We ran HSE06 on a vacancy–B defect pair (V_O–B_Si) in HfSiO4 [I41/amd, tetragonal] (charge +2, spin 1/2, about Cs symmetry, nucleus: O with 1 Si at 1.63 Å and 2 Hf at 2.09 to 2.40 Å, 2.57 Å from the atom with the most spin, mean of 2 alike) and found that its principal ¹⁷O hyperfine value (smallest in size) is -0.88 MHz, its principal ¹⁷O hyperfine value (middle in size) is -1.11 MHz, its principal ¹⁷O hyperfine value (largest in size) is -34.5 MHz and its core-polarization part of the isotropic ¹⁷O hyperfine coupling is 9.12 MHz.

We ran HSE06 at r2SCAN's lattice on Mg on Si's site next to interstitial F in 4H-SiC [P63mc] (4H polytype, charge 0, Cs symmetry) and found that its bond length F-C (at the defect) is 1.433 Å and its bond length Mg-F (at the defect) is 1.784 Å.

We ran BEEF-vdW on rev-vdW-DF2 geometries on an ordered monolayer of the carboxylic acid C12H25NO2 (R-COOH → RCOO* + H*, R = 11-aminoundecyl, H* on a surface anion) on (001) face of bare monoclinic HfO2 (remark: this kind of calculation missed its lab check; at one density or more, includes a rearrangement of the surface) and found that its packing density with the lowest energy per molecule (out of 2.53 and 3.79) is 2.53 molecules/nm².

We ran RPBE//rev-vdW-DF2 on Mo(321) precovered with 5.4 Al per nm², with adsorbed Mo(N(CH3)2)4 (lateral cell area: 1.67 nm²) (remark: the same calculation in rev-vdW-DF2 missed its lab check on clean surfaces) and found that its adsorption energy (negative if bound) is 0.38 eV.

We ran LAK on r2SCAN geometries on a Zn atom (neighbours O at 1.86 and 1.92 Å; H at 1.67 and 2.10 Å; nearest metal Zn at 2.82 Å; 1.59 Å from the defect) at an O vacancy holding two H (charge 0; as two H on metals; the missing O was bonded to 1 Ga and 3 Zn; nearest metals Zn at 1.6 Å, Ga at 2.0 Å, Zn at 2.2 Å, Zn at 2.3 Å and Ga at 3.3 Å) in amorphous oxide of Ga and Zn in the atomic ratio 1:5 (remark: such values missed their lab check; a learned potential made the glass) and found that its quadrupole coupling C_Q of ⁶⁷Zn is 45.8 MHz and its field-gradient asymmetry η is 0.51.

When the reaction Co(Me-amd)2(g) + 2 SiH2I2(g) → CoSi2(s) + 2 C2H2(g) + 4 HCN(g) + 7 H2(g) + 2 I2(g) (Me-amd: N,N'-dimethylacetamidinate) is calculated with ωB97M(2) with measured sublimation enthalpies and rev-vdW-DF2's formation energy of the solid (remark: the same calculation in ωB97M-V missed its lab check), the reaction enthalpy at 298 K is 10.33 eV.

When La/V co-substituted Pca2₁ ZrO2 (La on 9.38% of cation sites, V on 9.38% of cation sites) (cell and ions relaxed to zero stress, single Zr26La3V3O64 SQS cell, single-domain state, 1 along the long axis, 3 along P measured from the fluorite phase) is calculated with r2SCAN+rVV10 (remark: not checked against measurements; the polar phase is strongly distorted), the elastic constant C44 is 59 GPa, the elastic constant C55 is 32 GPa and the elastic constant C66 is 64 GPa.

We ran r2SCAN+rVV10 on OH on S's site in free-standing monolayer PdS2 (pentagonal) (remark: not checked against measurements) and found that its formation energy when neutral (from O2 gas, H2 gas and α-S) is -0.36 eV.

When H_i in a-In-Sn-Zn-O (In:Sn:Zn = 1:1:1) (structure 6, 150 atoms per cell, EF = EC, μ = ½E(H2)) is calculated with HSE06 (remark: a learned potential made the glass; not checked against measurements), the formation energy at the most stable site (charge +1) is -1.43 eV, the formation energy at the most stable site (charge -1, counting only the hydride at -1) is 1.32 eV and the formation energy at the most stable site (charge -1, as a hydroxyl beside two trapped electrons) is 0.30 eV.

When one Ne atom in La2Si2O7 in non-crystalline form (at one cell's bottleneck, in a ring of 4 La and 4 O atoms, centred 1.61 Å from the nearest atom of the undisturbed glass, closest contact Ne to O 2.23 Å, at the transition state) is calculated with r2SCAN+rVV10 (remark: a learned potential made the glass; bonds of the glass change), the harmonic wavenumber of the guest with the glass held still (highest mode) is 370 cm-1 and the harmonic wavenumber of the guest with the glass held still (2nd highest mode) is 220 cm-1.

We ran HSE06 on r2SCAN geometries on a Ga atom (bonded to 4 O; 3.04 Å from the defect) at an O vacancy (charge 0; the missing O was bonded to 3 In and 1 Ga; nearest metals In at 1.7 Å, Ga at 1.8 Å, In at 2.2 Å, In at 2.6 Å and Ga at 3.0 Å) in amorphous In-Ga oxide (In:Ga = 1:1) (remark: such values missed their lab check; a learned potential made the glass; the sign means little, as η is near 1) and found that its quadrupole coupling C_Q of ⁷¹Ga is -25.9 MHz.

When an O atom (bonded to 4 In; 3.90 Å from the defect) at interstitial H (charge -1; as a hydroxyl; nearest metals In at 2.5 Å, In at 2.6 Å, In at 2.7 Å, In at 2.8 Å and In at 2.9 Å) in am-In2O3 is calculated with LAK on r2SCAN geometries (remark: such values missed their lab check; a learned potential made the glass; it may ionize in a larger cell; metals trap two of the electrons, and in HSE06 such forms are almost never as stable as charge +1; includes a lasting rearrangement of the glass), the quadrupole coupling C_Q of ¹⁷O is 2.63 MHz.

We ran ωB97M-V/SMD//B3LYP-D4 on the second transition state in the aqueous oxidation of the Si-As bond of SiH2(OH)-AsH2 (a cluster model of arsenic-doped silicon) by H2O2 with NH3 (3 further explicit waters, etchant at 1 mol/L, its parts already together, multistep oxidation; at this point: As-O forms, Si-As breaks, O-O breaks and H transfer) and found that its Si-As Wiberg bond order (bond to the leaving group) is 0.58, its intrinsic atomic orbital charge on the central Si is 1.13 e and its intrinsic atomic orbital charge on the leaving As is -0.26 e.

When a Zn atom (bonded to 3 O; to 4 O without the defect; 1.68 Å from the defect) at an O vacancy (charge 0; the missing O was bonded to 2 Ga and 1 Zn; nearest metals Ga at 1.6 Å, Zn at 1.7 Å, Ga at 2.2 Å, Ga at 2.6 Å and In at 3.3 Å) in a-InGaZnO (In:Ga:Zn = 1:4:1) is calculated with LAK on r2SCAN geometries (remark: such values missed their lab check; a learned potential made the glass; the sign means little, as η is near 1), the quadrupole coupling C_Q of ⁶⁷Zn is 18.2 MHz.

When the reaction NH2* + H2O2 → OOH* + NH3 (surface group's replacement) on (10-10)-oriented AlN functionalized with a single NH2 at every surface Al site and a single H at every surface N site (lateral cell size 0.93 nm²) is calculated with r2SCAN+rVV10 (remark: not checked against measurements), the adsorption energy before reaction (negative if bound) is -0.86 eV and the reaction energy (from the separated reactants to the separated products, at the best site found) is -0.99 eV.

When Y in solid solution in NiAl [Pm-3m, cubic] (chemical potentials bounded by the elemental phases or spontaneous vacancy formation, competing compounds not considered) is calculated with PBEsol on r2SCAN geometries (remark: the same calculation in r2SCAN missed its lab check), the equilibrium activation energy of diffusion by Al vacancies, from its most stable site (Ni-rich) is 2.45 eV and the equilibrium activation energy of diffusion by Al vacancies, from its most stable site (Al-rich) is 3.57 eV.

We ran r2SCAN+rVV10//rev-vdW-DF2 on N2H4 on Rh(111) in the presence of preadsorbed Cp (1.3 × 10¹⁴ cm⁻²) (lateral cell area: 1.57 nm²) (remark: the same calculation in rev-vdW-DF2 missed its lab check on clean surfaces; the slab's lower magnetic state isn't used) and found that its adsorption energy (negative if bound) is -1.48 eV.

When K on Al's site in α-AlF3 [R-3c] is calculated with DD-RSH-CAM (remark: this charge state isn't settled), the distance from the K atom to its nearest neighbour, F (charge +1) is 2.23 Å, the displacement of the K atom from the lattice site (charge +1) is 1.11 Å, the distance from the K atom to its nearest neighbour, F (charge -1) is 2.24 Å, the displacement of the K atom from the lattice site (charge -1) is 0.06 Å, the distance from the K atom to its nearest neighbour, F (charge -2) is 2.27 Å and the displacement of the K atom from the lattice site (charge -2) is 0.01 Å.

We ran r2SCAN with half a core hole on an O atom (of a hydroxyl; neighbours Ga at 1.85 Å (which has 4 O), Ga at 1.93 Å (5 O); H at 1.021 Å; 1.02 Å from the defect) at interstitial H (charge +1; as a hydroxyl; nearest metals Ga at 2.3 Å, Ga at 2.3 Å, Ga at 2.5 Å, Ga at 2.5 Å and Ga at 3.1 Å) in am-Ga2O3 (remark: such values missed their lab check; a learned potential made the glass) and found that its shift of the onset of the O K-edge absorption (relative to the same atom without the defect) is 1.45 eV and its shift of the centroid of the O K-edge absorption (relative to the same atom without the defect) is 1.49 eV.

We ran r2SCAN+rVV10 on aniline adsorbed on Si(100)-(2×1), with one Br on each dimer atom (associative (non-dissociative) adsorption at 0.85 nm⁻²) and found that its shortest nonbonded distance from adsorbate C to surface Br is 3.24 Å.

We ran HSE06 on substitutional Sc on the Zr site in m-ZrO2 (charge +1, spin 1, about C1 symmetry, nucleus: O with 3 Zr at 2.06 to 2.14 Å, 2.73 Å from the atom with the most spin) (remark: a lower, rearranged state exists) and found that its net p spin on the atom (in its PAW sphere) is 0.033 electrons.

When an ordered monolayer of the sulfonic acid C10H5F17O3S (R-SO3H → RSO3* + H*, R = 1H,1H,2H,2H-perfluorodecyl, H* on a surface anion) on rutile GeO2, clean (110) surface (2.8 molecules/nm², 1 per cell) is calculated with r2SCAN+rVV10 on rev-vdW-DF2 geometries (remark: this kind of calculation missed its lab check; sensitive to the slab's thickness; such changes were mostly too negative), the change in work function on coating (the step in the vacuum level, with no band bending) is -1.02 eV.

We ran RPBE ΔSCF on r2SCAN+rVV10 geometries on a surface Pt atom (bonded to 9 Pt, and to In of the adsorbate; level with the adsorbate-free surface's top heavy atom; one of 3 alike) beside the adsorbed product of the step InMe3 → InMe2* + Me* on bare (111)-oriented platinum surface (adsorbed at an areal density of 0.94/nm²) (remark: its lab check passed, but had no case like this; the program warned about the relaxation's electronic state; the product may have lower forms) and found that its core-level Pt 4f7/2 binding energy (from the Fermi level, calibrated to one measured line) is 70.85 eV and its core-level Pt 4f7/2 binding-energy shift (relative to the substrate's own line) is -0.22 eV.

When the gas-phase protolysis ZrF4 + HBr → ZrBrF3 + HF is calculated with CCSD(T)//ωB97X-D3(BJ) (remark: the same calculation in ωB97M-V missed its lab check on transition metals' reaction enthalpies), the reaction enthalpy at 298 K is 21.3 kJ/mol.